First-principles data

Suzuki phase Na6MnCl8; r2SCAN+U; elastic constant (C11) 48.8 GPa; elastic constant (C12) 11.1 GPa; elastic constant (C44) 12.5 GPa
Pt2NiAl (space group Cmmm); r2SCAN meta-GGA; nearest neighbours (Pt–Al) 2.63 Å; nearest neighbours (Pt–Ni) 2.63 Å
BaFe(SeO4)2 (space group P-1); r2SCAN+U; field gradient Vzz (Se) -0.77 ×10²¹ V/m²; field gradient's asymmetry (Se) 0.98
Bi2HfF11 (space group Ibam); HSE06 hybrid DFT; calculated band gap 0.00 eV
Rb2Ta(IO3)6 (space group R-3); r2SCAN meta-GGA; field gradient Vzz (Rb) 3.85 ×10²¹ V/m²; field gradient's asymmetry (Rb) 0.00; quadrupole coupling size (Rb) 12.4 MHz; highest NQR line (Rb) 6.21 MHz; field gradient Vzz (Ta) 5.25 ×10²¹ V/m²; field gradient's asymmetry (Ta) 0.00
Sr2RhPtGa4 (space group Amm2); r2SCAN meta-GGA; electrons per atom (filled shells, Ga 4p) 2.3; band centre from the Fermi level (filled shells, Ga 4p) -2.82 eV
Pd4SnB (space group Cmc21); r2SCAN meta-GGA; width of hyperbolic range 0.00 eV; mean interband ε2 from 800 to 2500 nm 37
RbCuAlF6 (space group Pnma); r2SCAN+U; energy above hull 0.0 meV/atom; density 4.04 g/cm³